{"formula": "monoclinic HfO2", "case": "substitutional In impurity at the Hf site, spin magnetic moments of 2 and 1 μB in charge states +1 and 0, respectively", "xc": "HISS + one-dimensional multiphonon theory with HSE06 coupling", "remark": "the same atoms are lower as another defect; the host also self-traps holes; from an extrapolated curve; near or past the s-wave limit, so it only shows fast capture; such values missed their lab check badly, and real capture can be far faster", "direct multiphonon capture cross-section at 300 K (hole capture at charge 0) [cm²]": 1.9e-14}
{"formula": "wurtzite GaN", "case": "H interstitial next to a substitutional Ge impurity at the Ga site, μ_tot(q = +2) = 0 μB, μ_tot(q = +1) = 1 μB, q = +2 in a metastable atomic configuration", "xc": "DD-r2SCAN + one-dimensional multiphonon theory with HSE06 coupling", "remark": "one charge is never the lowest (negative U); the pair isn't bound at some charges; from an extrapolated curve; such values missed their lab check badly, and real capture can be far faster", "direct multiphonon capture cross-section at 300 K (electron capture at charge +2) [cm²]": 1.4e-13}
{"formula": "m-O2Zr", "case": "O-site vacancy, O site, CN = 3 (Zr), d_avg = 2.09 Å, M = 1 μB (q = +1), 0 μB (q = 0), metastable at q = 0", "xc": "r2SCAN + one-dimensional multiphonon theory with HSE06 coupling", "remark": "other routes probably dominate; such values missed their lab check badly, and real capture can be far faster", "direct multiphonon capture cross-section at 300 K (electron capture at charge +1) [cm²]": 1.1e-14}
{"formula": "zinc blende Si0.5Ge0.5", "case": "substitutional Pt impurity at the Si site, ordered alloy, total magnetic moment 1 μB for q = +1 and 2 μB for q = 0", "xc": "HISS + one-dimensional multiphonon theory with HSE06 coupling", "remark": "the same atoms are lower as another defect; the spin is unsure; from an extrapolated curve; other routes probably dominate; such values missed their lab check badly, and real capture can be far faster", "direct multiphonon capture cross-section at 300 K (hole capture at charge 0) [cm²]": 9.5e-17}
{"formula": "α-Al2O3", "sg": "R-3c", "case": "Cd on Al's site, net spin 2 μB at charge +1 and 1 μB at charge 0", "xc": "DD-r2SCAN + one-dimensional multiphonon theory with HSE06 coupling", "remark": "such values missed their lab check badly, and real capture can be far faster", "direct multiphonon capture cross-section at 300 K (hole capture at charge 0) [cm²]": 4.5e-16}
{"formula": "GaInO4Zn", "sg": "#10", "case": "N interstitial, ordered cation arrangement, net magnetization 0 μB (q = +3), 1 μB (q = +2)", "xc": "DD-r2SCAN + one-dimensional multiphonon theory with HSE06 coupling", "remark": "an unsure charge correction; the repulsion is overstated; such values missed their lab check badly, and real capture can be far faster", "direct multiphonon capture cross-section at 300 K (hole capture at charge +2) [cm²]": 8.8e-22}
{"formula": "wurtzite AlN", "sg": "P63mc", "case": "N on Al's site, net spin 0 μB at charge 0 and 1 μB at charge -1, in a metastable form at charge 0", "xc": "HSE06 + one-dimensional multiphonon theory", "remark": "a lower electronic state was found; other routes probably dominate; depends on where the coupling is taken; such values missed their lab check badly, and real capture can be far faster", "direct multiphonon capture cross-section at 300 K (hole capture at charge -1) [cm²]": 1.2e-16, "direct multiphonon capture cross-section at 150 K (hole capture at charge -1) [cm²]": 1e-16, "direct multiphonon capture cross-section at 450 K (hole capture at charge -1) [cm²]": 2.1e-16, "direct multiphonon capture coefficient at 300 K (hole capture at charge -1) [cm³/s]": 1.1e-09, "activation energy of the capture cross-section near 300 K (hole capture at charge -1) [eV]": 0.03}
{"formula": "4H-SiC", "sg": "P63mc", "case": "C on Si's site next to interstitial H, on the quasi-cubic site of Si, net spin 1 μB at charge 0 and 0 μB at charge -1", "xc": "r2SCAN + one-dimensional multiphonon theory with HSE06 coupling", "remark": "such values missed their lab check badly, and real capture can be far faster", "direct multiphonon capture cross-section at 300 K (electron capture at charge 0) [cm²]": 4.2e-14}
{"formula": "beta-N4Si3", "case": "substitutional Re impurity at the Si site, μ_tot(q = -1) = 0 μB, μ_tot(q = -2) = 1 μB, q = -2 in a metastable atomic configuration", "xc": "HISS + one-dimensional multiphonon theory with HSE06 coupling", "remark": "one charge is never the lowest (negative U); the carrier changes its orbital on the way; from an extrapolated curve; such values missed their lab check badly, and real capture can be far faster", "direct multiphonon capture cross-section at 300 K (electron capture at charge -1) [cm²]": 1.4e-17}
{"formula": "N2OSi2", "sg": "#36", "case": "O-site vacancy, spin magnetic moments of 0 and 1 μB in charge states 0 and -1, respectively", "xc": "r2SCAN + one-dimensional multiphonon theory with HSE06 coupling", "remark": "such values missed their lab check badly, and real capture can be far faster", "direct multiphonon capture cross-section at 300 K (electron capture at charge 0) [cm²]": 2.1e-16}
{"formula": "diamond cubic Si", "sg": "Fd-3m", "case": "interstitial Ir, net spin 0 μB at charge +1 and 1 μB at charge 0", "xc": "HSE06 + one-dimensional multiphonon theory", "remark": "the spin is unsure; from an extrapolated curve; such values missed their lab check badly, and real capture can be far faster", "direct multiphonon capture cross-section at 300 K (hole capture at charge 0) [cm²]": 4.9e-15, "direct multiphonon capture cross-section at 150 K (hole capture at charge 0) [cm²]": 1.1e-15, "direct multiphonon capture cross-section at 450 K (hole capture at charge 0) [cm²]": 8.1e-15, "direct multiphonon capture coefficient at 300 K (hole capture at charge 0) [cm³/s]": 7.6e-08, "activation energy of the capture cross-section near 300 K (hole capture at charge 0) [eV]": 0.04}
{"formula": "alpha-quartz O2Si", "sg": "#154", "case": "substitutional Al impurity at the Si site, spin magnetic moments of 2 and 1 μB in charge states +1 and 0, respectively", "xc": "DD-r2SCAN + one-dimensional multiphonon theory with HSE06 coupling", "remark": "the carrier changes its orbital on the way; from an extrapolated curve; such values missed their lab check badly, and real capture can be far faster", "direct multiphonon capture cross-section at 300 K (hole capture at charge 0) [cm²]": 8.5e-15}
{"formula": "monoclinic Ga2O3", "case": "substitutional Li impurity at the Ga site, Ga site, CN = 6 (O), d_avg = 2.00 Å, M = 1 μB (q = -1), 0 μB (q = -2), metastable at q = -1", "xc": "r2SCAN + one-dimensional multiphonon theory with HSE06 coupling", "remark": "the host also self-traps holes; from an extrapolated curve; other routes probably dominate; near or past the s-wave limit, so it only shows fast capture; such values missed their lab check badly, and real capture can be far faster", "direct multiphonon capture cross-section at 300 K (hole capture at charge -2) [cm²]": 4.5e-14}